Q: What does PBEsol ΔSCF on r²SCAN+rVV10 geometries give for a surface Ti atom (bonded to 5 N, and to N of the adsorbate; 0.2 Å above the adsorbate-free surface's top heavy atom) beside the adsorbed product of the step SiH3(NiPr2) → SiH3* + NiPr2* on pristine TiN(100) (adsorbed at a surface density of 0.86 × 10¹⁴ per cm²) (remark: its lab check passed, but had no case like this; its calibration, in a metal, may not carry over; the product may have lower forms)?
A: The BE(Ti 2p3/2) relative to the Fermi edge with single-line experimental calibration is 455.23 eV.

Task: estimate the PBEsol ΔSCF on r²SCAN+rVV10 geometries result for a surface Ti atom (bonded to 5 O and H; 0.8 Å below the adsorbate-free surface's top heavy atom) beside intact adsorbed SiH3(NiPr2) on TiO$_{2}$(101) (anatase, clean surface) (adsorbed at a surface density of 0.86 × 10¹⁴ per cm²) (remark: its lab check passed, but had no case like this; its calibration, in a metal, may not carry over; less sure, as electrons probably drifted into a level that the hole pulls down; less sure for a transition metal in a compound).
Answer: BE(Ti 2p3/2) relative to E$_{vac}$ of the surface prior to adsorption (single-line experimental calibration) 462.83 eV